First-principles data

Calculations on a (110)-oriented CaAuAgIn surface (#216) (4.9 Å thick film) with PBEsol yield a N(E) within ~0.2 eV of EF of 0.568 states/eV per atom.
With PBEsol, we obtain for a (001)-oriented Y₃Cu₂Zn₄ surface (#12) (15.1 Å thick film) a N(E) within ~0.2 eV of EF of 0.881 states/eV per atom.
Calculations on a (100) film of LaIrSn3 (about 10 Å thick (on the ordered crystal's own axes), with Ge for the outermost Sn) with HSE12 yield a N(E) within ~0.2 eV of EF of 0.411 states/eV per atom.
Calculations on a (001)-oriented ZrTiSn surface (#129) (7.7 Å thick film) with r2SCAN+SOC yield a N(E) within ~0.2 eV of EF of 0.688 states/eV per atom.
With HSE06, we obtain for a (101̄0)-oriented Sc₄RhPt₂Zn surface (#166) (4.0 Å thick film) a N(E) within ~0.2 eV of EF of 0.409 states/eV per atom.
Calculations on Ca₄Pt₃ (#166) with HSE06 yield a N(E) within ~0.2 eV of EF of 0.330 states/eV per atom.
Calculations on a (100)-oriented Co₃Ni surface (#59) (6.0 Å thick film) with HSE06 (remark: doubtful: the cells may be in different spin or electronic states, so their differences needn't come from the stated change) yield a N(E) within ~0.2 eV of EF of 0.277 states/eV per atom, an electron spin polarization in an energy window around EF of -24.03 % and a largest local magnetic moment (spin contribution) of 2.132 μB.
With vdW-DF-C09, we obtain for a (112̄0)-oriented AgCuZn₂ surface (#166) (8.2 Å thick film) (remark: doubtful) a N(E) within ~0.2 eV of EF of 0.285 states/eV per atom.
Calculations on a (0001)-oriented TaW₂Mo₂ surface (#166) (13.7 Å thick film) with HSE03 yield a N(E) within ~0.2 eV of EF of 0.615 states/eV per atom.
Calculations on a (110)-oriented Au₂Al surface (#225) (12.7 Å thick film) with PBEsol (remark: doubtful) yield a N(E) within ~0.2 eV of EF of 0.434 states/eV per atom.
With HSE06, we obtain for the (010) surface of Ba8Au2P (C2/m) (9.9 Å film) a N(E) within ~0.2 eV of EF of 0.842 states/eV per atom.
With r2SCAN, we obtain for a (001)-oriented Ti₄CSb₂ surface (#139) (21.0 Å thick film) a N(E) within ~0.2 eV of EF of 0.874 states/eV per atom.